Simulation summary

CrNb2Ru (Fm-3m)
functional: PET-OMAD-S (machine-learned potential)
cell volume per atom: 14.9 Å³ per atom